Calculated properties

| crystal | space group | system | theory | remark | result |
|---|---|---|---|---|---|
| Al2B4N5P | R3 | - | DFT (r2SCAN) | - | theoretical density 3.115 g/cc; nearest-neighbor distance averaged over all atoms 1.630 angstrom; a 4.948 angstrom; length of lattice vector c 14.95 angstrom; mean distance between the phosphorus site and the 3 closest atoms 1.945 angstrom |
| Sc4Zn3Al | R-3m | - | DFT (r2SCAN) | - | a 4.729 angstrom; length of lattice vector c 23.17 angstrom; theoretical density 4.474 g/cc; nearest-neighbor distance averaged over all atoms 2.866 angstrom |
| BaSr<sub>3</sub>H<sub>4</sub>As<sub>4</sub> | Imm2, orthorhombic | - | MS-PBEl | - | electron band mass 0.64 m_0 |
| intermetallic Ti<sub>4</sub>MoCu<sub>3</sub> | P4/mmm, tetragonal | - | PBEsol+SOC | - | magnetic moment 0.21 μ_B/atom |
| Zr<sub>3</sub>N<sub>2</sub>O<sub>3</sub> | Cmcm, orthorhombic | - | DFT (r2SCAN) | - | volume 14.3 Å³ per atom |
| Sc2GaP | Cmcm | +1% biaxial strain in the (001) plane | hybrid DFT (HSE06) | - | DOS within ~0.2 eV of E<sub>F</sub> 0.379 states/eV per atom; E(ε) − E(0) 2.085 meV/atom; mean in-plane stress (negative in compression) 1.604 GPa |
| Ga<sub>5</sub>AlPBi<sub>5</sub> | P3m1, trigonal | - | DFT (r2SCAN) | - | theoretical density 6.690 g/cc; nearest-neighbor distance averaged over all atoms 2.648 angstrom; a 4.378 angstrom; length of lattice vector c 21.70 angstrom; mean distance between the bismuth site and the 4 closest atoms 2.723 angstrom |
| intermetallic SrMg<sub>2</sub>Au | Cmcm, orthorhombic | - | DFT-PBEsol | - | calculated band gap E<sub>g</sub> 0.00 eV |
| Al<sub>4</sub>AsTe<sub>3</sub> | I4/mmm, tetragonal | - | HISS | - | calculated band gap E<sub>g</sub> 0.00 eV |
| intermetallic NbV<sub>2</sub>Mo | C2, monoclinic | - | DFT-PBEsol | - | volume 14.7 Å³ per atom |
| intermetallic Mg<sub>6</sub>RhAg | I4/mmm, tetragonal | - | MN12-L | - | calculated band gap E<sub>g</sub> 0.00 eV |
| Pb<sub>3</sub>Cd<sub>2</sub>S<sub>3</sub>Te<sub>2</sub> | R3m, rhombohedral | - | vdW-DF | doubtful: it includes the strain energy of another functional's geometry | E<sub>form</sub> -0.54 eV atom⁻¹ |
| intermetallic CoMo<sub>3</sub> | Immm, orthorhombic | under uniaxial strain of -0.5% in the [001] direction | r2SCAN+rVV10 | - | DOS within ~0.2 eV of E<sub>F</sub> 0.748 states/eV per atom; ⟨v<sub>F</sub>⟩ 4.577 10⁵ m/s; spin polarisation in the vicinity of the Fermi level 6.66 %; maximum site-projected spin moment 1.828 μ_B; E(ε) − E(0) 0.303 meV/atom; tension-positive uniaxial stress -1.168 GPa |
| D03 Fe<sub>3</sub>Al | - | - | DFT (LDA) | without LO-TO splitting | maximum zone-center phonon frequency (no LO-TO splitting) 376 cm^-1 |
| ZrSn2Se6 | P-3m1 | - | r2SCAN+D3(BJ)-ATM | - | electron band mass 0.43 m_0 |
| CdGa<sub>2</sub>SnAs<sub>4</sub> (cadmium gallium tin arsenide) | I-42m, tetragonal | - | PET-MAD-S 1.6 (machine-learned potential) | - | B<sub>0</sub> 58 GPa |